We ran optB88-vdW//rev-vdW-DF2 on the surface reaction NiCl₂* + H* → NiCl* + HCl* on the Al-terminated Ni₂Al₃(101̄1) surface (remark: this method puts whole depositions too far uphill) and found that its ΔE of reaction with adsorbates at infinite separation is 2.07 eV.

When Mo(NH₃)I₃* → MoI₃* + NH₃* on the Mo/N-terminated β-Mo₂N(001) surface is calculated with optB88-vdW//rev-vdW-DF2 (remark: this method puts whole depositions too far uphill; close to its periodic image, so may depend on the cell's size; the program warned about an electronic state), the ΔE of reaction with adsorbates at infinite separation is -0.20 eV.

We ran r²SCAN+rVV10 on the etch step (*O)2SiF2 + HF(g) + NH3(g) → (*O)SiF3 + *OH + NH3(g) (HF breaking the Si-O back bond, with NH3 as the proton's relay; once the site has reacted with 1 HF) on a-SiO₂ with a free-OH surface coverage of 1.4 groups/nm² (central Si with r(Si–F) = 1.58, 1.58 Å and r(Si–O) = 1.59, 1.60 Å before reaction, scissile bond 1.60 Å, A_cell = 1.45 nm²) (remark: not checked against measurements; one patch of a glass that a learned potential made; one site of one small amorphous model; the surface is metastable, as it has a lower form) and found that its net energy change from isolated reactants to isolated products is -0.42 eV, its reaction energy E_rxn (separated reactants to separated products, best of the sites sampled) is -0.57 eV and its reaction energy before product desorption (relative to isolated reactants) is -1.12 eV.

When the reaction Ti-O + HF → Ti-F + H-O of one molecule with one Ti-O bond in a-SrTiO₃ (one site chosen for a low-lying TS, bond length 1.8 Å, attacked Ti neighbors: 5 O, leaving O neighbors: 1 Ti + 3 Sr, angles to the bond: 100°, 100°, 106°) is calculated with rev-vdW-DF2 on r²SCAN+rVV10 geometries (remark: the same calculation in r2SCAN+rVV10 missed its lab check on reaction energies; a learned potential made the glass; other bonds change too; the search is unsure in glasses with a metal; the molecule falls apart with no barrier; the attacked bond doesn't fully break), the energy change on reaction, starting from the free gas and the gas-free glass (negative when favoured) is -1.43 eV.

When the reaction N2H4* → NH2NH* + H* on Mo(321) precovered with 1.2 C6H6 per nm² (1.67 nm² cell) is calculated with optB88-vdW//rev-vdW-DF2 (remark: not checked against measurements), the ΔE of reaction with adsorbates at infinite separation is -1.18 eV.

We ran r²SCAN+rVV10//rev-vdW-DF2 on the surface reaction Ir(PF₃)* ⟶ Ir* + PF₃* over Si-terminated IrSi (011) (b < a < c) bearing 16.5 Si per nm² of precoverage (simulation cell of 1.57 nm² in the surface plane) (remark: this method puts whole depositions too far uphill; the surface itself rearranges; the layer rearranges into a higher form than its reference, and a lower one may exist) and found that its ΔE of reaction with adsorbates at infinite separation is 1.06 eV.

When the etch step *Al + *OH + HCl(g) → *Al-Cl + H2O(g) (HCl turning OH into H2O) on hydroxylated α-Al2O3(1-102), with 4.1 terminal OH and 4.1 bridging OH per nm² (1.22 nm² cell) is calculated with r²SCAN+rVV10 (remark: not checked against measurements), the net energy change from isolated reactants to isolated products is -0.01 eV, the reaction energy E_rxn (separated reactants to separated products, best of the sites sampled) is -0.34 eV and the reaction energy before product desorption (relative to isolated reactants) is -1.69 eV.

We ran rev-vdW-DF2 on the reaction Ti(CH3)Cp2* → Ti(CH3)(Cp)* + (Cp)* on Si-terminated TiSi(210) (axes b < c < a) (remark: this method puts whole depositions too far uphill) and found that its ΔE of reaction with adsorbates at infinite separation is -0.89 eV.

We ran rev-vdW-DF2 on r²SCAN+rVV10 geometries on the reaction As-As + HF → As-F + H-As of one molecule with one As-As bond in a-As₂Se₃ (mean from a sample of 3 typical bonds) (remark: the same calculation in r2SCAN+rVV10 missed its lab check on reaction energies; a learned potential made the glass) and found that its energy change on reaction, starting from the free gas and the gas-free glass (negative when favoured) is 0.53 eV.

When the reaction PF* → F* + P* on Co/Si-terminated CoSi2(110) is calculated with rev-vdW-DF2 (remark: not checked against measurements), the ΔE of reaction with adsorbates at infinite separation is -1.24 eV.

We ran RPBE//rev-vdW-DF2 on CH₄ dissociation to CH₃ + H on Ru(101̄5) with 7.4 preadsorbed CH₃ per nm² (simulation cell of 1.35 nm² in the surface plane) (remark: not checked against measurements) and found that its ΔE of reaction with adsorbates at infinite separation is 1.17 eV.

We ran r²SCAN+rVV10//rev-vdW-DF2 on Al(CH₃)F* → Al(CH₃)* + F* on the Al-terminated D0₂₃ ZrAl₃(110) surface (remark: this method puts whole depositions too far uphill) and found that its ΔE of reaction with adsorbates at infinite separation is 0.12 eV.

When the reaction Rh(C2H4)2(Cp)* + O* → Rh(C2H4)2* + cyclo[CH(O)CHCHCHCH]* on Rh(100) is calculated with rev-vdW-DF2 (remark: this method puts whole depositions too far uphill; an adsorbate's ring lies on the surface, and has nearly left its metal), the ΔE of reaction with adsorbates at infinite separation is -0.45 eV.

When CH₃C(CH₂)OH* → CH₃C(CH)OH* + H* on Al/Ru-terminated RuAl(110) is calculated with r²SCAN+rVV10//rev-vdW-DF2 (remark: not checked against measurements; the slab's lower magnetic state isn't used), the ΔE of reaction with adsorbates at infinite separation is -0.55 eV.

We ran RPBE//r²SCAN+rVV10 on the etch step (*Si)GeF3 + HF(g) → *SiH + GeF4(g) (HF breaking the last Ge-Si back bond; once the site has reacted with 2 HF) on (2×1)-reconstructed Si₀.₅Ge₀.₅(100) surface with each dimer atom terminated by one hydrogen atom (surface Ge with pre-reaction bonds to F of 1.73, 1.75 and 1.75 Å and to Si of 2.39 Å, of which the 2.39 Å one breaks, lateral cell area 1.22 nm²) (remark: not checked against measurements; may include the relief of strain in an etched pit; one random arrangement of the alloy) and found that its net energy change from isolated reactants to isolated products is -0.33 eV, its reaction energy before product desorption (relative to isolated reactants) is -0.10 eV and its E_des of the gaseous product is -0.23 eV.

When the etch step (*Ge)2GeBr2 + Br2(g) → (*Ge)GeBr3 + *GeBr (Br2 breaking the Ge-Ge back bond; once the site has reacted with 1 HBr) on Ge(111), with one H on each top Ge atom (1.25 nm² cell) is calculated with RPBE//r²SCAN+rVV10 (remark: not checked against measurements; a ligand bridges two atoms, which the equation doesn't show; other bonds change too), the reaction energy with the separated reactants as the zero of energy is -0.04 eV.

We ran rev-vdW-DF2//r²SCAN+rVV10 on the etch step (*F)(*P)(*PF)2InF2 → the surface without it + InF3(g) (InF3 leaving; once the site has reacted with 3 F2) on InP (110) surface, no adsorbates (lateral cell area of 1.47 nm²) (remark: not checked against measurements; it's only for a move to another site; other bonds change too) and found that its reaction energy to the adsorbed products, before desorption is 0.30 eV.

We ran r²SCAN on r²SCAN+rVV10 geometries on the reaction Zr-O + CH3OH → Zr-OCH3 + H-O of one molecule with one Zr-O bond in a-ZrO₂ (bond selected as typical, Zr–O distance 2.05 Å, first shell of 6 O for the attacked Zr and 3 Zr for the leaving O, Zr–O–Zr angles involving the bond 99°, 125°) (remark: the same calculation in r2SCAN+rVV10 missed its lab check on reaction energies; a learned potential made the glass; other bonds change too; the search is unsure in glasses with a metal; the molecule splits at another bond first) and found that its energy change on reaction, starting from the free gas and the gas-free glass (negative when favoured) is 2.86 eV.

We ran optB88-vdW//rev-vdW-DF2 on the surface reaction TiI₄* + SiCl₃* → TiI₃* + SiCl₃I* on the mixed Si/Ti-terminated C54-TiSi₂(131) surface (axes a < b < c) (remark: this method puts whole depositions too far uphill; an adsorbate has partly split) and found that its ΔE of reaction with adsorbates at infinite separation is 0.56 eV.

When the elementary step SiH₄* → SiH₃* + H* on NiSi(111) (Ni/Si termination) precovered with 1.9 ethylcyclopentadienyl (EtCp) per nm² (simulation cell of 1.54 nm² in the surface plane) is calculated with r²SCAN+rVV10//rev-vdW-DF2 (remark: not checked against measurements; an adsorbed state may be short-lived), the ΔE of reaction with adsorbates at infinite separation is -1.39 eV.

When the reaction InMe3 → InMe2* + Me* (dissociative adsorption) on bare Pt(111) (1.07 nm² cell) is calculated with RPBE//r²SCAN+rVV10 (remark: not checked against measurements; its electronic state is in doubt), the reaction energy with the separated reactants as the zero of energy, to the product is -1.39 eV.

When the surface reaction HCOOH_ads → CHOH_ads + O_ads on Ir(211) with 9.1 × 10¹⁴ cm⁻² of preadsorbed CO (simulation cell of 1.09 nm² in the surface plane) is calculated with RPBE//rev-vdW-DF2 (remark: not checked against measurements), the ΔE of reaction with adsorbates at infinite separation is 1.51 eV.

When the reaction Cu(cyclo[CCHCHCHCH])(P(CH3)3)* → Cu(P(CH3)3)* + cyclo[CCHCHCHCH]* on Al/Cu-terminated θ-CuAl2(101) is calculated with optB88-vdW//rev-vdW-DF2 (remark: this method puts whole depositions too far uphill), the ΔE of reaction with adsorbates at infinite separation is -0.50 eV.

We ran RPBE//rev-vdW-DF2 on the elementary step CH₃C(CH₂)NC(CH₂)NC(CH₂)CH₃* → CH₃C(CH)NC(CH₂)NC(CH₂)CH₃* + H* on the Al/Cu-terminated η2-CuAl(001) surface, with cell axes ordered b < c < a (remark: not checked against measurements) and found that its ΔE of reaction with adsorbates at infinite separation is 0.08 eV.